Computed values

When SnPbCd2Br4I4 (P-1) is calculated with rVV10 (remark: doubtful: it relaxed to a cell whose proportions differ from the given one's by over 8%), the electron effective mass is 0.32 m_e.
When a (110)-oriented surface of BaYNO (Pca21) (film thickness 10.9 Å) is calculated with HSE06, the IP is 2.6 eV.
We ran r²SCAN-L on Y3Bi2S (P-3m1) and found that its density of electronic states g(E) within roughly 0.2 eV on either side of the Fermi level is 0.324 states/eV per atom.
We ran PBEsol on ZrTaCo4 (F-43m) and found that its density of electronic states g(E) within roughly 0.4 eV on either side of the Fermi level is 1.327 states/eV per atom, its spin polarization around the Fermi energy is -14.73 % and its maximum spin magnetic moment on a single atom is 0.414 Bohr magnetons.
We ran r2SCAN on a (100)-oriented surface of TaNb2O6 (P42/mnm) (film thickness 9.8 Å) and found that its ⟨d_NN⟩ is 1.939 Å, its separation of the film's two opposite outermost atomic planes is 9.622 Å and its minimum nearest-neighbour distance is 1.842 Å.
When Ru2PtGa3 (P4/mmm) is calculated with HSE06, the density of electronic states g(E) within roughly 0.4 eV on either side of the Fermi level is 0.253 states/eV per atom.
When Tc substituting for Ru (site 1 of 3) in Ru2Ge3 (P-4c2) (1 in 16) is calculated with PBEsol, the substitution energy is 0.9 eV.
When a (11-20)-oriented surface of β-Nb2C (film thickness 8.1 Å) is calculated with r2SCAN, the calculated band-gap energy is 0.0 eV. In experiments on bulk NbC0.5 (alloy, orthorhombic), the band gap is 0 eV (a metal, no gap).
When the (001) surface of TaNb11 (Immm) (4.9 Å film) is calculated with PBEsol, the density of electronic states g(E) within roughly 0.2 eV on either side of the Fermi level is 0.843 states/eV per atom.
When a (100)-oriented surface of K2MgGeS4 (C2) (film thickness 10.6 Å) is calculated with rMS-RPBEl, the IP is 5.6 eV.
We ran PBEsol+SOC on a neutral Mg-on-Fe antisite in Mg2Fe3P (R-3m) (24-atom cell) (remark: not the ground state) and found that its density of electronic states g(E) within roughly 0.4 eV on either side of the Fermi level is 0.764 states/eV per atom, its net spin magnetisation per cell is 17.55 Bohr magnetons, its maximum spin magnetic moment on a single atom is 1.827 Bohr magnetons and its largest absolute orbital contribution to an atom's magnetic moment is 0.054 Bohr magnetons.
We ran SevenNet-0 (machine-learned potential) on O at the B position in Hf4BC3 (Pm-3m) (1 in every 4 substituted) and found that its substitution energy is -5.2 eV.
When In4BN2As3 (Cm) is calculated with HSE06, the calculated band-gap energy is 0.0 eV.
When Cd4Hg4TeS7 (P1) is calculated with r2SCAN, the hole conductivity effective mass (directional harmonic mean) is 0.188 m_e and the formation energy referenced to the I-42d phases of CdHgS2 and CdHgTe2 is 14.35 meV atom⁻¹.
We ran PBEsol on Ca at the Sc position (site 2 of 2) in Sc2InAlN4 (P4mm) (1 in every 8 substituted) (remark: doubtful) and found that its net spin magnetisation per cell is 0.190 Bohr magnetons and its maximum spin magnetic moment on a single atom is 0.017 Bohr magnetons.
When Ge4Sn4SeSTe6 (I4mm) is calculated with PET-OMat-S (machine-learned potential) (remark: doubtful: the cell and its end members may not have kept one structure), the formation energy referenced to the P4mm phases of Ge2Sn2STe3 and Ge2Sn2SeTe3 is 0.387 meV atom⁻¹.
When a (10-10)-oriented surface of Sc3Cu4Si2 (P-62m) (film thickness 11.0 Å) is calculated with WC (remark: doubtful: it includes the strain energy of another functional's geometry), the specific surface energy is 2.1 J m⁻².
We ran r2SCAN on a neutral Pb vacancy defect (site 1 of 3) in Pb3Sn3Se2Te4 (Cm) (supercell size: 36 atoms) and found that its mean outward displacement of first-shell atoms from the defect site is 0.074 Å and its maximum change in position of a host atom is 0.162 Å.
When a substitutional Ti impurity in alpha-Co (P63/mmc) (4.17% Ti doping) is calculated with PBEsol+DMFT, the maximum dynamically screened moment of a d shell in the paramagnetic state is 0.663 Bohr magnetons and the largest unscreened (instantaneous) d-shell local moment is 1.615 Bohr magnetons.
We ran PBEsol+SOC on a (11-20)-oriented surface of Nd2O2S (P-3m1) (film thickness 3.9 Å) and found that its total magnetic moment per atom is 1.2 Bohr magnetons per atom.
When Cu at the Zn position in ordered Mg0.75Zn0.25O (P-43m) (1 in every 4 substituted) is calculated with HSE06 (remark: doubtful: the run may have ended in a false, metastable or unconverged electronic or spin state), the calculated largest eigenvalue gap in the neighborhood of the Fermi level is 2.204 eV and the calculated gap between the highest occupied and lowest unoccupied levels is 1.031 eV.
We ran r2SCAN on a neutral Ta vacancy defect (site 1 of 3) in HfTa5C5 (C2/m) (supercell size: 33 atoms) and found that its density of electronic states g(E) within roughly 0.4 eV on either side of the Fermi level is 0.277 states/eV per atom.
When a (11-20)-oriented surface of KScSe2 (R-3m) (film thickness 9.9 Å) is calculated with LDA (remark: doubtful: it includes the strain energy of another functional's geometry), the specific surface energy is 0.7 J m⁻².
We ran HSE06 on Pb at the Ge position in rutile GeO2 (12.5% Pb doping) and found that its cell parameter a is 4.491 Å, its length of lattice vector c is 2.921 Å, its average distance from the impurity site to the 6 nearest atoms is 2.078 Å and its volume change per atom is 5.928 %.